Formula	Space group	Case	Functional	Result	lab value
CaAg2Ge2	I4/mmm	+2% uniaxial strain along [110]	WC	density of states within about 0.2 eV of the Fermi level 0.293 states/eV per atom; energy relative to the unstrained cell 1.443 meV/atom; uniaxial stress, positive in tension 1.110 GPa	-
AgAl₇	C2/m	on the lattice of CuAl7	PBEsol	density of states within about 0.2 eV of the Fermi level 0.366 states/eV per atom	-
TiAgZnSn	P4mm	-	r2SCAN	density of states within about 0.2 eV of the Fermi level 0.501 states/eV per atom; mean Fermi velocity 3.699 10⁵ m/s; Drude plasma energy (mean over directions) 3.667 eV; Drude plasma energy (in the basal plane) 4.301 eV; Drude plasma energy (along c) 1.829 eV; resistivity times mean free path, ρλ (mean over directions) 17.04 10⁻¹⁶ Ω m²	-
Ca₂ScC₃	Immm	on the lattice of Ca2ScO3	optB86b-vdW	density of states within about 0.2 eV of the Fermi level 1.078 states/eV per atom	-
W₂N	Pnnm	on the lattice of Nb2N	rev-vdW-DF2	density of states within about 0.2 eV of the Fermi level 0.574 states/eV per atom	-
Ti₄GeC₂Sb	P-6m2	-	PBEsol	density of states within about 0.2 eV of the Fermi level 0.537 states/eV per atom	-
Pd₂Sn₃	P-3m1	-	HSE06	density of states within about 0.2 eV of the Fermi level 0.372 states/eV per atom	-
MnCo2Sn	Fm-3m	+1.5% uniaxial strain along [110]	PBEsol	density of states within about 0.2 eV of the Fermi level 0.336 states/eV per atom; mean Fermi velocity 5.248 10⁵ m/s; spin polarisation near the Fermi level 80.70 %; largest spin moment on one atom 3.152 μB; energy relative to the unstrained cell 2.011 meV/atom; uniaxial stress, positive in tension 3.420 GPa	unstrained MnCo2Sn (L2_1, Fm-3m): ordered moment = 3.6 μB (for Mn)